DFT results

Calculations on ordered Ga0.5Al0.5BN2 in Cm with DFT-PBEsol yield a hole effective mass mh* harmonically averaged over directions of 0.690 mₑ.

With DFT (LDA), we obtain for In3Ga2AlN6 in Cm a hole effective mass mh* harmonically averaged over directions of 0.267 mₑ.